Calculated properties

crystal; symmetry; system; functional; remark; result
beta-Si3N4; P63/m; interstitial Si, in its lowest form at each charge; DD-r2SCAN; not checked against measurements; "transition level above valence band (+2/+1) 2.70 eV; pressure coefficient of the transition level's height above the valence band (+2/+1) 0 meV/GPa; pressure coefficient of the transition level's depth below the conduction band (+2/+1) 14 meV/GPa"
a vacancy of Te beside a vacancy of Te in the same plane in free-standing monolayer GaTe; -; -; rev-vdW-DF2; such values missed their lab check; "transition level above valence band (-1/-2) 1.64 eV; transition level below conduction band (-1/-2) -0.18 eV; transition level relative to the vacuum level (-1/-2) -3.86 eV"